First-principles data

crystal; system; method; Bader charge of the reacting Mo atom at the transition state [e]; Bader charge of the reacting Si atom at the transition state [e]; Bader charge of the reacting C atom at the transition state [e]
clean Mo(110); "reaction C3H10NSi* → CH3* + C2H7NSi* at a full inhibitor layer of hexamethyldisilazane (bound by SiMe3(NHSiMe3) → SiC3H10N* + SiC3H9*; 1.3 per nm²), 1.54 nm² supercell"; r²SCAN+rVV10; 0.07; 2.56; -0.71